Simulation summary

## Si(100)-(2×1), with one OH and one H on each dimer, and every OH on the same side of the row versus methylated amorphous SiO2 (a model of SiOCH), with 2.8 Si-CH3 and 1.4 OH per nm², initial uptake of bis(ethylcyclopentadienyl)ruthenium after the inhibitor (dimethylamino)trimethylsilane (100 Pa; a layer with a one-molecule gap in each cell wherever it stays, which leaves SiOCH with none), precursor at 10 Pa
transition-state theory on optB88-vdW//r2SCAN+rVV10 (no better than guessing on published processes) results
remark: r2SCAN+rVV10 missed its lab check on sticking probabilities; first steps on ideal surfaces, not a film's selectivity; one patch of a glass that a learned potential made; the slab may have a lower form; this approach missed its lab check on selectivity; uptake on SiOCH may be too high
log10 of the uptake rate on hydroxylated Si over that on SiOCH (250 °C): -15.2
log10 of the uptake rate on hydroxylated Si over that on SiOCH (350 °C): -13.9